Computed values

crystal  case  functional  remark  O 1s binding energy shift in the initial-state approximation, relative to the O mean in the pristine film [eV]  initial-state O 1s core-level binding energy shift relative to the same atom in the defect-free structure [eV]
non-crystalline Ga-Zn oxide of metal composition Ga:Zn = 1:5  O atom (bonded to 1 Ga and 3 Zn; 3.43 Å from the defect) at interstitial H (charge +1; as a hydroxyl; nearest metals Zn at 2.4 Å, Zn at 2.5 Å, Zn at 2.6 Å, Zn at 2.8 Å and Zn at 2.8 Å)  r²SCAN  not checked against measurements; a learned potential made the glass; without the cell's charged background, about 0.2 eV higher per unit of positive charge; with the core hole its sign may differ  0.21  -0.01